When CdSiCO in P3m1 is calculated with DFT (PBEsol), the mass density is 5.044 g/cc, the average nearest-neighbor distance ⟨dNN⟩ is 1.925 Å, the unit-cell edge length a is 3.345 Å, the cell parameter along the c axis is 5.726 Å and the mean distance between the oxygen site and the 3 closest atoms is 2.021 Å.